Li14Si5 (lithium silicide) (#160) by PBE -> net spin moment 0.00 Bohr magnetons per atom
BaAl2Si2 (barium aluminum silicide) (#63) by r2SCAN -> net spin moment 0.00 Bohr magnetons per atom
intermetallic LuPdAl (#194) by r2SCAN -> net spin moment 0.00 Bohr magnetons per atom
Na6BiH2Br (P63/mmc) by r2SCAN+rVV10 -> net spin moment 0.00 Bohr magnetons per atom